Simulation summary

crystal & system & functional & remark & mean initial-state O 1s binding-energy shift (relative to the same atoms without the defect) [eV] \\
\hline
low-density non-crystalline InGaZnO$_{4}$ (mass density 5.53 g/cm³) & 10 O atoms (those within 4 Å of the defect) at an O vacancy holding one H (charge -1; as H on metal; the missing O was bonded to 1 In, 1 Ga and 1 Zn; nearest metals Ga at 1.8 Å, Zn at 1.9 Å, In at 2.6 Å, Ga at 2.8 Å and Ga at 3.4 Å) & r²SCAN & not checked against measurements; a learned potential made the glass; metals trap two of the electrons, and in HSE06 such forms are almost never as stable as charge +1; without the cell's charged background, about 0.2 eV higher per unit of positive charge & 0.20 \\